Simulation summary

monoclinic HfO2 in P21/c, O self-interstitial, charge -1, spin 1/2, about C1 symmetry | r²SCAN on HSE06 geometries (remark: this charge is never the stable one) | net spin on all the Hf atoms -0.04 electrons | net spin on all the O atoms 1.04 electrons
amorphous indium-zinc oxide (1:3 In:Zn), Zn atom (bonded to 4 O; 3.41 Å from the defect) at an O vacancy (charge 0; the missing O was bonded to 2 In and 2 Zn; nearest metals In at 1.4 Å, Zn at 2.1 Å, In at 2.7 Å, Zn at 3.2 Å and Zn at 3.3 Å) | HSE06 on r²SCAN geometries (remark: such values missed their lab check; a learned potential made the glass; includes a lasting rearrangement of the glass) | quadrupole coupling C_Q of ⁶⁷Zn -10.2 MHz
GaN:Se (P6₃mc) with [Se] = 9.2×10²⁰ cm⁻³ (2.08% of N sites), periodic array of neutral dopants, at the undoped r2SCAN lattice | r2SCAN (remark: the same calculation in HSE06 missed its lab check) | change from spin-orbit coupling in the optical effective mass (undoped host with as many electrons in rigid bands) 0.0 %
Si0.5Ge0.5(100) (2×1) reconstruction with one Cl on each atom of the dimers, etch step (*Ge)(*Si)SiCl2 → the surface without it + SiCl2(g) (SiCl2 leaving; once the site has reacted with 1 HCl), 1.22 nm² cell | transition-state theory on HSE06-D3(BJ)//r²SCAN+rVV10 with a ωB97M-V cluster correction (remark: r2SCAN+rVV10 missed its lab check on barriers; a lower path may exist; includes the strain of a crowded layer; one random arrangement of the alloy; the products lie above the transition state; the saddle may be that of another motion) | log10 of the rate constant of crossing the barrier in s⁻¹ (25 °C) -27.5 | log10 of the rate constant of crossing the barrier in s⁻¹ (250 °C) -9.8 | log10 of the rate constant of crossing the barrier in s⁻¹ (600 °C) -0.3
lone Cu adatom on Cu(111) strained biaxially by −3% | transition-state theory on RPBE with r²SCAN+rVV10's prefactor (remark: not checked against measurements; only a scale, as the barrier is under 3 kT) | rate per path of hopping in the easiest direction (25 °C) 4.4e+11 s⁻¹ | rate per path of hopping in the easiest direction (100 °C) 5.9e+11 s⁻¹ | rate per path of hopping in the easiest direction (250 °C) 8.3e+11 s⁻¹ | rate per path of hopping in the easiest direction (400 °C) 1e+12 s⁻¹
second transition state in the aqueous cleavage of the Si-N bond of SiCl(OH)2-NHSiH3 (a cluster model of nitride with leftover Cl) by acid hydrolysis with H3O⁺, 3 further explicit waters, etchant at 1 mol/L, associative path; at this point: H transfer | B3LYP-D4/C-PCM | Si-N distance (bond to the leaving group) 1.987 Å | magnitude of the imaginary frequency 491 cm-1
oxidation of the Si-H bond in the SiGe cluster model SiH(GeH3)F-H by aqueous peracetic acid, 3 further explicit waters, etchant at 1 mol/L, multistep oxidation | ωB97M-V/SMD//B3LYP-D4 (remark: this method missed its lab check; the change with temperature is unreliable) | Gibbs energy barrier at 80 °C (largest rise from the reactants or any minimum reached first) 100.1 kJ/mol | log10 of the Eyring rate per bond in s⁻¹ (80 °C, 1 mol/L of etchant) -1.9
gas-phase dissociative ionization e⁻ + Se(OMe) → Se + OCH3⁺ (rearranged) + 2 e⁻ | PBE0-D3(BJ)//ωB97X-D3(BJ) (remark: not checked against measurements) | thermochemical threshold energy at 0 K 9.68 eV
gas-phase DEA reaction CClBrI2 + e⁻ → CClBrI + I⁻ | CCSD(T)//ωB97X-D3(BJ) (remark: not checked against measurements) | thermochemical threshold energy at 0 K -1.33 eV
AlN in P63mc, wurtzite structure, in biaxial tension in (0001), equal strains in the plane, free along its normal | RPBE | mean in-plane true stress (at 0.8% biaxial strain) 3.38 GPa | mean in-plane true stress (at 2% biaxial strain) 8.02 GPa | mean in-plane true stress (at 4% biaxial strain) 14.7 GPa | mean in-plane true stress (at 6% biaxial strain) 20.0 GPa | mean in-plane true stress (at 8% biaxial strain) 23.3 GPa | mean in-plane true stress (at 8.5% biaxial strain) 23.2 GPa
Si, Tc interstitial defect, charge -1, spin 1, about Td symmetry, nucleus: Si with 4 Si at 2.35 to 2.36 Å, 4.49 Å from the atom with the most spin, mean of 12 alike | DD-PBE0 on HSE06 geometries (remark: sensitive to the k-mesh; the isotropic part lacks core polarization) | isotropic ²⁹Si hyperfine coupling a -11.7 MHz | axial ²⁹Si hyperfine coupling b (A∥ = a + 2b) -0.32 MHz
CHNH2* dissociation to NH2* and CH* on the mixed Ni/Si termination of NiSi(010) (b < a < c setting) | harmonic transition-state theory on rev-vdW-DF2 (remark: this method missed its lab check on barriers) | log10 of the forward rate constant in s⁻¹ (200 °C) 4.3 | log10 of the forward rate constant in s⁻¹ (300 °C) 6.0 | log10 of the forward rate constant in s⁻¹ (400 °C) 7.1 | log10 of the backward rate constant in s⁻¹ (300 °C, per site at unit coverages) 0.4
bare Mo(110), reaction MoO2Cl2 → MoO2Cl2* (between the inhibitors) at a full inhibitor layer of trimethoxy(propyl)silane (bound by Si(nPr)(OMe)3 → SiC5H13O2* + CH2O* + ½ H2; 2.0 per nm²), 1.54 nm² cell | rev-vdW-DF2//r²SCAN+rVV10 (remark: not checked against measurements; the adsorbed precursor is ionized, so this holds only at about one per cell; the top may be a constrained point on the way into the layer) | activation barrier (from the adsorbed state) 0.19 eV
scission of surface-bound TiH(NH2)F into surface-bound TiHF and NH2 on the N/Ti termination of TiN(100) | harmonic transition-state theory on RPBE//rev-vdW-DF2 | log10 of the forward rate constant in s⁻¹ (200 °C) -4.6 | log10 of the forward rate constant in s⁻¹ (300 °C) -1.6 | log10 of the forward rate constant in s⁻¹ (400 °C) 0.5 | log10 of the backward rate constant in s⁻¹ (300 °C, per site at unit coverages) 9.2
substitutional Ge at a site 2.3 Å below the Pt(111) surface | r²SCAN+rVV10 on rescaled rev-vdW-DF2 geometries (remark: the same calculation in rev-vdW-DF2 missed its lab check on pure metals) | substitution energy (Ge taken from solid Ge, Pt returned to solid Pt) -1.08 eV | segregation energy (from the like site 4.6 Å deep, negative if this site is favored) -0.16 eV
otherwise bare Si(001)-(2×1) with one P atom immediately beneath the site, reaction GeH3* → GeH2* + H* (decomposition of an adsorbed fragment; the group's H moves to a surface Si atom that is three or more bonds from its site, and its Ge atom bonds to a surface Si atom that is two bonds from its site) at the two atoms of one dimer (Si-GeH3 and Si-H), 2.36 nm² cell | transition-state theory on HSE06-D3(BJ)//r²SCAN+rVV10 (remark: r2SCAN+rVV10 missed its lab check on barriers; a bare dimer is flat rather than buckled in some state; its electronic state is in doubt) | log10 of the rate constant of crossing the barrier in s⁻¹ (400 °C) 7.5 | log10 of the rate constant of crossing the barrier in s⁻¹ (600 °C) 8.7 | log10 of the rate constant of crossing the barrier in s⁻¹ (800 °C) 9.5 | log10 of the rate constant of crossing the barrier in s⁻¹ (1000 °C) 10.0
OH-terminated amorphous Al2O3 (7.2 OH nm⁻²), surface O atom (bonded to 2 Al; accepting an H bond from O; 2.5 Å below the surface's top heavy atom) | r²SCAN ΔSCF on r²SCAN+rVV10 geometries (remark: one small patch, and a learned potential made the glass; the surface is metastable, as it has a lower form) | core-level O 1s binding energy (from the vacuum level, calibrated to one measured line) 535.84 eV | core-level O 1s binding-energy shift (relative to the substrate's own line) -0.19 eV | initial-state part of the O 1s shift (relative to the substrate's own line) -0.37 eV | final-state (screening) part of the O 1s shift (relative to the substrate's own line) 0.18 eV
diffusion of the Ru vacancy along the Σ5 (210)[001] symmetric tilt grain boundary in CsCl-type RuAl | PBEsol (remark: not checked against measurements) | migration barrier (along [001]) 1.49 eV | migration barrier (along [1-20]) 2.39 eV | migration barrier in the easiest direction minus the bulk's -0.70 eV | migration barrier in the easiest direction minus the bulk's, plus the segregation energy -1.27 eV
the reaction TiF* → Ti* + F* on Si-terminated C49-TiSi2(021) (axes a < c < b) | rev-vdW-DF2 (remark: this method missed its lab check) | activation barrier from the adsorbed reactant 1.04 eV
the reaction Ir(CH2CHCH2)(CO)3* + O* → Ir(CH2CHCH2)(CO)2* + CO2* on Ir(211) | rev-vdW-DF2 (remark: this method puts whole depositions too far uphill) | reaction energy (each species adsorbed separately) -1.17 eV
gas-phase dissociation Mo(NtBu)2Br2 → Mo(NtBu)Br2 + NtBu | B2GP-PLYP-D3(BJ)//ωB97X-D3(BJ) (remark: not checked against measurements; the double hybrid and the other functionals disagree) | bond dissociation energy at 0 K 5.18 eV
a free-standing (011) film of 8 cation layers cut from polar orthorhombic (Pca21) ZrO2, polar axis c, at +1.5% biaxial strain, bare, faces named by its polarization as cut | r²SCAN+rVV10 (remark: this method missed its lab check; the film left that phase as it relaxed, and what it became depends on the search) | change from the bulk in the spacing between cation layers 7 and 8 (counted from the polarization's positive face) -39.2 %
AlHI2(ads) → AlI2(ads) + H(ads) on RhAl(110) with mixed Al/Rh termination | RPBE//rev-vdW-DF2 (remark: this method puts whole depositions too far uphill; a bond is so stretched that an adsorbate may be little more than its pieces; a pose with a barely broken bond is lower) | reaction energy (each species adsorbed separately) -0.36 eV
Ce-alloyed polar Pca2₁ Hf0.5Zr0.5O2 with Ce on 6.25% of cation sites, (001) film at 0% biaxial strain, one quasi-random Hf15Zr15Ce2O64 cell, uniform polarization reversal with the polar and spacer layers swapping roles | r²SCAN+rVV10 (remark: not checked against measurements) | switching barrier 53.0 meV per formula unit | energy of the reversed state relative to the start, with the dopants left in place -0.3 meV per formula unit | spontaneous polarization (half the charge switched along c) 51.3 μC/cm²
gaseous SnH2(OH2), name: aquadihydridotin | ωB97M-V//ωB97X-D3(BJ) | Sn 5p share of the orbital emptied by vertical ionization 54 % | Sn 5s share of the orbital emptied by vertical ionization 23 % | H 1s share of the orbital emptied by vertical ionization 21 % | root-mean-square radius of the orbital emptied by vertical ionization 1.8 Å
Cr + Fe system (two neutral atoms in free space), lowest electronic state found | scalar-relativistic r²SCAN | highest occupied orbital energy (0.2 Å apart) -3.20 eV | highest occupied orbital energy (0.25 Å apart) -5.27 eV | highest occupied orbital energy (0.3 Å apart) -5.79 eV | highest occupied orbital energy (0.35 Å apart) -6.39 eV | highest occupied orbital energy (0.4 Å apart) -6.00 eV | highest occupied orbital energy (0.45 Å apart) -4.40 eV
amorphous CaMgSi2O6, reaction Si-O + H2O → Si-OH + H-O of one molecule with one Si-O bond, at one 1.91 Å bond picked for a low product, with the attacked Si bonded to 5 O, and the leaving O to 2 Si and 1 Mg at angles of 93° and 138° to the bond | r²SCAN on r²SCAN+rVV10 geometries (remark: barely checked against measurements; a learned potential made the glass; other bonds change too; probably about 0.2 eV too low, to judge by coupled cluster on molecules; the search is unsure in glasses with a metal; the highest of 2 saddles; includes the molecule's move from another atom, where it may react more easily) | activation barrier (from the molecule's lowest state beside the bond) 1.01 eV
amorphous In-Ga-Zn oxide (In:Ga:Zn = 1:3:2), Zn atom (bonded to 4 O; 2.55 Å from the defect) at interstitial H (charge +1; as a hydroxyl; nearest metals Zn at 2.4 Å, Zn at 2.5 Å, In at 2.6 Å, Ga at 2.6 Å and In at 2.7 Å) | r2SCAN (remark: such values missed their lab check; a learned potential made the glass) | quadrupole coupling C_Q of ⁶⁷Zn -10.2 MHz | field-gradient asymmetry η 0.70
ScAu2 in I4/mmm | r²SCAN + Boltzmann transport with electron-phonon scattering (remark: this method missed its lab check) | phonon-limited resistivity at 295 K (along a) 9.44 μΩ cm | phonon-limited resistivity at 295 K (along c) 11.1 μΩ cm | phonon-limited resistivity at 295 K (from the conductivity's mean over directions) 9.93 μΩ cm | electron mean free path at 295 K, as ρλ over the phonon-limited resistivity 16.3 nm
hydroxylated bixbyite In2O3(111), with 3.4 bridging OH per nm², gain peak (mostly the symmetric C-H stretch of CH3 bonded to Si; the higher in wavenumber of 2 such) in the infrared difference spectrum (after less before, reacting groups only, field normal to the surface, 20 cm-1 line width) of the step O-H* + SiMe3(NMe2) → O-SiMe3* + HNMe2, 1.8 nm² cell | r²SCAN+rVV10 (remark: such values missed their lab check in r2SCAN+rVV10; noisy force constants; the product may have lower forms) | harmonic wavenumber 2999 cm-1
gas-phase dissociative electron attachment e⁻ + WO2(OMe) → WO(OMe) + O⁻ | r²SCAN-D4//ωB97X-D3(BJ) (remark: not checked against measurements) | thermochemical threshold energy at 0 K 5.95 eV
AlAs, Sb substitutional on As, neutral, 1e20 defects/cm³ | HSE06 (partly with r²SCAN force constants) + T-matrix and Boltzmann transport (remark: the same calculation in r2SCAN missed its lab check) | lattice thermal conductivity at 200 K 73.8 W/(m K) | lattice thermal conductivity at 400 K 40.5 W/(m K) | lattice thermal conductivity at 600 K 28.0 W/(m K)